Computed values

| Crystal | Symmetry | System | Functional | Volume [Å³/atom] |
|---|---|---|---|---|
| In2Al4As3P3 | P3m1 | -0.75% biaxial strain in the (0001) plane | r2SCAN | 23 |
| tetragonal Ba2IrHgN | P4/mmm, No. 123 | - | r2SCAN+SOC | 26 |
| hafnium tantalum vanadium germanide (HfTaV$_2$Ge$_2$) | P4mm, tetragonal | - | PET-OMAD-S (machine-learned potential) | 15 |
| Zn$_3$S$_2$Se | P6$_3$mc, hexagonal | P = 4 GPa | SevenNet-l3i5 (machine-learned potential) | 20 |